compound  symmetry  case  theory  remark  result
Ge1 O4 Sn1  Cmmm  Fe_Ge, 1 in 8  PBEsol  doubtful  energy of substitution 1.67 eV
Al1 Ga2 Sb3  P6_3mc  Va_Sb^{0} (next to 3 Al and 1 Ga), 36-atom cell, from the pure elements  PBEsol  doubtful: this method may have relaxed the cell to another structure than the given one  ΔE_f 3.06 eV
PdFeTe2  P-3m1  -  PET-OMat-S (machine-learned potential)  -  G_Hill 32.13 GPa; E_Hill 88.00 GPa; C11 158.7 GPa; C12 88.94 GPa; C13 86.15 GPa; C33 170.5 GPa
Ga3Al5P8  Amm2  Sn substituting for Ga (site 2 of 2), 1 in 6  HSE06  -  calculated largest energy gap near the Fermi level 2.159 eV; calculated energy separation between the highest filled and lowest empty states 0.000 eV
C1 N1 Nb2 Zr2  P4mm  Hf_Zr (next to 1 N), 12.5% Hf  r2SCAN  -  unit-cell edge length a 3.155 Å; c 9.119 Å; avg. dopant–NN distance 2.235 Å; change in cell volume per atom -0.216 %
Ag2 Ga2 S3 Te1  C2  P_S (site 1 of 2), 1 in 12  PBEsol  -  calculated largest energy gap near the Fermi level 0.543 eV; calculated energy separation between the highest filled and lowest empty states 0.000 eV
Cu1 Zr8  I4/mmm  (001) face, 6.3 Å film  vdW-DF3-opt2  doubtful: it includes the strain energy of another functional's geometry  surface energy σ 1.65 J/m^2
Mo2 S5 Te1 W1  Cm  sheet, 2 layers  HSE12s  -  electron band mass 0.42 m_0
Rh3 Ta1  R-3m  (0001) face, 17.7 Å film  PET-MAD-S 1.6 (machine-learned potential)  -  surface energy σ 2.58 J/m^2
MgCd3Te4  Pm  neutral Cd vacancy (site 1 of 3), 32-atom cell  WC  doubtful: the moment doesn't fit the electron count, so bands are partly filled on this k-mesh  net spin magnetisation per cell 1.23 μ_B; largest local spin magnetic moment μ_spin 0.215 μ_B
K2In2IBr5  P1  -  PET-OMAD-S+D3(BJ) (machine-learned potential)  doubtful: it relaxed to a cell whose proportions differ from the given one's by over 8%  G_Hill 5.27 GPa; E_Hill 14.50 GPa; largest normal-mode wavenumber at the simulation cell's Brillouin-zone center 167.6 cm-1; ΔH_mix relative to KInI3 (R3) and KInBr3 (R3) 3.211 meV per atom; polycrystalline Poisson's ratio ν (Hill average) 0.375; longitudinal wave velocity of the polycrystalline aggregate 2.546 km s⁻¹
Pd3 Zr1  I4/mmm  (100) face, 4.0 Å film  r²SCAN+rVV10  -  vacuum work function 4.43 eV
Si2 Ta1 Zr3  Fmm2  (110) face, 6.8 Å film  PET-MAD-S 1.6 (machine-learned potential)  -  surface energy σ 2.28 J/m^2
Ga2 Ge1 O5  Pnnm  Nb_Ge, 1 in 4  r2SCAN  -  net spin magnetisation per cell 0.944 μ_B
Pb3 S1 Se3 Sn1  P1  Va_Pb^{0} (site 3 of 3), 32-atom cell, from the pure elements  PBEsol  -  ΔE_f 1.65 eV
half-Heusler VRuSb  -  Mn_Ru, 1 in 8  SCAN  doubtful  net spin magnetisation per cell 1 μ_B; largest local spin magnetic moment μ_spin 2.343 μ_B
GaAlBAs3  Imm2  (010) surface, 11.3 Å film  HSE03  -  calculated direct band gap 1.106 eV
thortveitite-type Co2As2O7  -  (110) face, 9.9 Å film  HSE06  -  mean NN distance 1.742 Å; vertical distance between the film's topmost and bottommost nuclei 9.521 Å; shortest interatomic contact 1.662 Å
TiTaW  P3m1  Mo substituting for Ta, 1 in 9  HISS  -  density of states within about 0.4 eV of the Fermi energy 0.672 states/eV per atom
Pt3Au  Cmmm  Ag substituting for Au, 1 in 8  r2SCAN  -  density of states within about 0.4 eV of the Fermi energy 1.085 states/eV per atom
Cd6 Hg1 S5 Se2  R3m  Va_S^{0} (site 4 of 5), 42-atom cell, from the pure elements  r²SCAN+SOC  doubtful: it includes the strain energy of another functional's geometry  ΔE_f 3.15 eV
Al5 Cu4 Ni1  P4/mmm  (101) face, 8.7 Å film  r²SCAN+rVV10  -  surface energy σ 1.82 J/m^2
Al6 As7 Ga1  R3  Se_As (site 1 of 3), 1 in 28  SCAN  doubtful: it includes the strain energy of another functional's geometry  energy of substitution 0.54 eV
Ag1 Al3 Sc4  Pmmm  -  PBEsol  -  density of states within about 0.4 eV of the Fermi energy 0.690 states/eV per atom